r²SCAN+rVV10 gives a top Si atom (originally bonded to 3 O and 1 F) carrying 1 dmae (the surface has 1 F fewer; dmae = 2-dimethylaminoethoxide) on alpha-cristobalite SiO$_{2}$ (101) surface bearing 4.9 F per square nanometre (surface unit cell of 1.63 nm²) a q$_{Bader}$(Si) of 3.33 e, a summed ligand Bader charge of -0.74 e, a Si atom outward displacement of 0.17 Å, a shortest bond distance from the Si atom to the surface of 1.65 Å and a N$_{b}$(Si–surface), remaining of 3.